DFT results

Q: What does DFT-LDA give for the orthorhombic BaZn$_{2}$As$_{2}$(010) surface (Pnma) (6.3 Å thick)?
A: The surface energy σ is 0.79 J/m².

Task: estimate the CHGNet 0.3.0 (machine-learned potential) result for the (110) surface of zinc-blende CdS (F-43m) (14.4 Å film).
Answer: surface energy σ 0.23 J/m²

Q: What does DFT (PBEsol) give for the orthorhombic GaAlO$_{3}$(100) surface (Pmn2$_{1}$) (9.2 Å thick) (remark: doubtful: the cells may differ in a second way, such as a distortion that only some of them made, so their differences needn't come from the stated change)?
A: The surface energy σ is 0.94 J/m².

Q: What does DFT (r2SCAN) give for the (100) surface of Zn6SeTe5 (C2) (12.7 Å film) (remark: doubtful: it includes the strain energy of another functional's geometry)?
A: The surface energy σ is 0.31 J/m².